Simulation summary

Q: What does r²SCAN with HSE06 band edges give for F on the O site in Bi2MgO6 (space group P42/mnm, tetragonal) (8j site, fractional coordinates 0.31, 0.31, 0.33, in equilibrium with the competing phases the host would decompose into) (remark: further charges may be stable)?
A: The defect formation enthalpy with the Fermi energy at midgap is -0.32 eV.